Calculated properties

Q: What does transition-state theory on optB88-vdW//r²SCAN+rVV10 give for the reaction thiophene → C4H3S* + H* (by C-H scission) on bare tungsten(110) (supercell area 1.13 nm², p_gas = 10 Pa) (remark: r2SCAN+rVV10 missed its lab check on sticking probabilities; with estimated vibrations)?
A: The log10 of the rate constant of the reaction from the adsorbed state in s⁻¹ (250 °C) is 4.9.

Task: estimate the transition-state theory on ωB97M-V//r²SCAN+rVV10 result for the reaction O-[C3H9Si]* + MoO2Cl2 → O-MoO2Cl* + [C3H9Si]Cl at a full inhibitor layer of (diethylamino)trimethylsilane (bound by SiMe3(NEt2) + H* → SiC3H9* + C4H11N; 2.7 per nm²), less one molecule per cell, on amorphous Al₂O₃ with 7.2 OH per 100 Å² of surface (supercell area 1.11 nm², p_gas = 10 Pa) (remark: not checked against measurements; one patch of a glass that a learned potential made; the slab has a lower form; with estimated vibrations).
Answer: log10 of the rate constant of the reaction from the adsorbed state in s⁻¹ (400 °C) 0.6

Q: What does transition-state theory on rev-vdW-DF2//r²SCAN+rVV10 give for the reaction AsH3 → AsH2* + H* on Cl-terminated Si₀.₅Ge₀.₅(100)-(2×1) (one Cl per dimer atom) (supercell area 1.22 nm², p_gas = 10 Pa) (remark: this method missed its lab check on sticking probabilities; one random arrangement of the alloy; with estimated vibrations)?
A: The log10 of the rate constant of the reaction from the adsorbed state in s⁻¹ (250 °C) is -3.6.

Task: estimate the transition-state theory on optB88-vdW//r²SCAN+rVV10 result for the reaction N-H* + Ru(PhEt)(Et-chd) → N-Ru(Et-chd)(PhEt·H)* (Ru(PhEt)(Et-chd) = (1-ethyl-1,4-cyclohexadiene)(ethylbenzene)ruthenium) at a full inhibitor layer of acetylacetone (enol) (bound by Hacac + NH2* → C5H7O2* + NH3; 3.4 per nm²), less one molecule per cell, on non-crystalline Si₃N₄ with 4.3 surface NH₂ and 4.3 surface NH per square nanometer (supercell area 1.16 nm², p_gas = 10 Pa) (remark: not checked against measurements; a higher saddle may lie on the way; its edge-sharing tetrahedra may be unusually reactive; one patch of a glass that a learned potential made; the slab has a lower form; with estimated vibrations).
Answer: log10 of the rate constant of the reaction from the adsorbed state in s⁻¹ (250 °C) -13.0